DFT results

Formula & Symmetry & Case & Functional & Electron drift mobility in the PV cell [cm2/V·s] & Hole mobility in the cell [cm2/V·s] \\
\hline
cadmium diphosphide & Pna2_1 & - & AMSET (on r2SCAN's bands) & 65.6 & 85.4 \\
MoBa3N4 & Pbca & - & AMSET (on r2SCAN's bands) & 9.9 & 0.5 \\
silicon monotelluride & Cmc2_1 & light: sun, lifetime: 1, gap: HSE06, bands: semilocal & AMSET (on r2SCAN's bands) & 237.3 & 71.1 \\
ZnBi2O5 & Pbca & - & AMSET (on r2SCAN's bands) & 68.4 & 1.5 \\
MgBeSi2P4 & I-4 & - & AMSET (on r2SCAN's bands) & 588.2 & 201.3 \\
TaCuS3 & Pnma & - & AMSET (on r2SCAN's bands) & 19.0 & 16.7 \\
Tl2GeS3 & P-1 & light: 520, lifetime: 1, gap: G0W0, bands: semilocal & AMSET (on r2SCAN's bands) & 19.5 & 8.4 \\
As2TeSe2 & P2_1/c & light: 638, lifetime: 1, gap: G0W0, bands: semilocal & AMSET (on r2SCAN's bands) & 45.0 & 70.5 \\